Computed values

PBEsol+D3(BJ) run on ordered MgSn0.25Si0.75N2 (C2), Ga at the Si position (Ga_Si) (site 2 of 2), 1 in 6 (remark: doubtful: it includes the strain energy of another functional's geometry) finished: energy of substitution = 3.87 eV
PBEsol run on ordered Sn0.25Si0.75 (P-3m1), Ge at the Si position (Ge_Si) (next to 4 Si), 1 in 24 finished: calculated gap between the highest occupied and lowest unoccupied levels = 0.000 eV
PET-MAD-S 1.6 (machine-learned potential) run on ordered Ga0.5Al0.5N(11-20) slab (R3m), 7.8 Å film finished: surface energy γ = 2.25 J m⁻²
PBE+D3(BJ) run on ordered BiOBr0.5Cl0.5 (Imma), 2D slab, 1 layer finished: calculated VBM–CBM gap = 2.59 eV
r2SCAN run on ordered Al0.75In0.25P (P-43m) finished: Hill shear modulus = 46.77 GPa, polycrystalline Young's modulus (Hill) = 118.6 GPa, formation energy referenced to the F-43m phases of AlP and InP = 11.86 meV atom⁻¹, Voigt-Reuss-Hill Poisson ratio ν_VRH = 0.268, theoretical Vickers hardness (H_v, empirical model) = 7.062 GPa, longitudinal wave velocity of the polycrystalline aggregate = 6.937 km/s
PBEsol run on NiPtZn2, (110) surface slab, about 9 Å thick ({101} on the underlying tetragonal axes), with Co for the outermost Ni finished: mean nearest-neighbour distance = 2.517 Å, out-of-plane distance between the outermost atoms = 6.720 Å, substituent–host NN distance in the slab = 2.456 Å
PBEsol run on CHfNNb(11-20) slab (P-6m2), 7.4 Å film finished: mean nearest-neighbour distance = 2.092 Å, film thickness t from the outermost nuclear positions = 5.764 Å, closest atom–atom distance = 2.061 Å
r2SCAN run on wolframite NiO4W(0 0 1) slab, 9.8 Å film (remark: not the ground state) finished: largest on-site spin moment = 1.610 μB
PBE run on IrO4Ti, (100) surface slab, about 10 Å thick ({110} on the underlying tetragonal axes) finished: workfunction = 5.79 eV
LDA run on NbMoSe4 (P-6m2) finished: density of states N(E) averaged over approximately E_F ± 0.4 eV = 0.400 states/eV per atom
PBEsol run on GeN2OSi(0 0 1) slab (P2_1), 14.4 Å film finished: EA = 3.78 eV
r2SCAN run on Ba2O12PbSnZr4 (Amm2) (remark: doubtful) finished: harmonic average of the effective mass of holes over crystal directions = 1.201 m_0
HSE06 run on N3NaSi2 (Cmc2_1), Cd at the Na position (Cd_Na), 25% Cd (remark: doubtful) finished: net spin magnetisation per cell = 0.333 μB, largest on-site spin moment = 0.112 μB
LDA run on Sc2Se2Te (R3m), P at the Se position (P_Se) (3-fold site), under -1% of biaxial strain in the (0001) plane, 25% P (remark: doubtful) finished: net spin magnetisation per cell = 0.303 μB, largest on-site spin moment = 0.178 μB
PBEsol run on ordered Hf0.5Ti0.5Si2 (P2_1/m) finished: density of states N(E) averaged over approximately E_F ± 0.4 eV = 0.269 states/eV per atom
PBE run on O3Y2 (R-3c) finished: calculated minimum vertical band gap = 4.609 eV [experimental value: O3Y2 (cubic, Ia-3): band gap 5.6 eV]
SevenNet-0 (machine-learned potential) run on ε-Fe3N, neutral N vacancy (V_N), 24-atom cell, N-rich finished: energy of formation = 1.02 eV
PBE run on orthorhombic InLiSe2(0 1 0) slab, 4.3 Å film finished: VBM depth below vacuum = 6.15 eV
PBE+D2 run on GaAl2PAs2 (P3m1), Si substituting for As (next to 4 Al), 1 in 8 (remark: doubtful) finished: net spin magnetisation per cell = 0.014 μB, largest on-site spin moment = 0.002 μB
r2SCAN run on Sc3YAl2N6 (C2), Cd substituting for Al (6-fold site), 1 in 6 (remark: doubtful: the moment doesn't fit the electron count, so bands are partly filled on this k-mesh) finished: net spin magnetisation per cell = 0.788 μB, largest on-site spin moment = 0.141 μB
PBEsol run on F4PbSr(11-20) slab (R-3m), 8.3 Å film finished: mean nearest-neighbour distance = 2.385 Å, film thickness t from the outermost nuclear positions = 6.102 Å, closest atom–atom distance = 2.328 Å
PBE+U run on ordered Cd0.5Zn0.5S (P3m1), N at the S position (N_S) (next to 3 Cd and 1 Zn), 25% N (remark: doubtful: the moment doesn't fit the electron count, so bands are partly filled on this k-mesh) finished: net spin magnetisation per cell = 0.718 μB, largest on-site spin moment = 0.480 μB
PET-OMat-S (machine-learned potential) run on B2CoNi (Amm2) (remark: without LO-TO splitting) finished: highest optical phonon frequency at Γ = 724 1/cm
rev-vdW-DF2 run on NbSSe (P-6m2), neutral antisite S on the Se sublattice (S_Se), 24-atom cell, from the pure elements (remark: doubtful: it includes the strain energy of another functional's geometry) finished: energy of formation = -0.72 eV